DFT results

Crystal; Symmetry; Case; Method; Remark; Result; lab value
Si2Sr; No. 186; same cell size and shape as BaSi2; DFT (r2SCAN); doubtful: two programs disagree under PBEsol; "Drude ħω_p (rms average over x, y and z) 1.702 eV; ab-plane unscreened plasma frequency 1.600 eV"; -
AgP2Se2Tl3; No. 115; -; DFT-PBEsol; -; ΔE_f 0.03 eV atom⁻¹; -
MoTe4V; No. 187; -; rVV10; without LO-TO splitting; ω_max(Γ) 277 cm⁻¹; -
ordered AgIn0.5Ga0.5Se2; No. 82; -; WC; -; atomic volume 25.9 Å³/atom; -
O2Sn; No. 137; -; hybrid DFT (HSE06); -; calculated band gap 2.72 eV; O2Sn (P42/mnm): band gap 3.7 eV (n-type)
β-BMo; -; (010) plane strained biaxially by -0.5%; PET-OMat-S (machine-learned potential); -; lowest q = 0 optical phonon frequency ν_opt (minus sign if imaginary) 207.8 cm⁻¹; -
C2Nb3P; No. 194; -; hybrid DFT (HSE06); -; atomic volume 12.5 Å³/atom; -
Al2O6ScY; No. 1; -; SevenNet-0 (machine-learned potential); without LO-TO splitting; ω_max(Γ) 739 cm⁻¹; -